Within r²SCAN, an In atom (bonded to 5 O; to 6 O without the defect; 2.61 Å from the defect) at an O vacancy holding one H (charge +1; as H on metal; the missing O was bonded to 2 In, 1 Ga and 1 Zn; nearest metals Zn at 2.1 Å, Ga at 2.2 Å, In at 2.6 Å, In at 2.7 Å and Ga at 3.3 Å) in low-density non-crystalline InGaZnO4 (mass density 4.75 g/cm³) (remark: not checked against measurements; a learned potential made the glass; without the cell's charged background, about 0.2 eV higher per unit of positive charge; with the core hole its sign may differ) is found to have an initial-state chemical shift of the In 1s binding energy from its mean in the defect-free film of 0.26 eV and an initial-state indium 1s core-electron binding energy minus that of the same atom without the defect of 0.47 eV.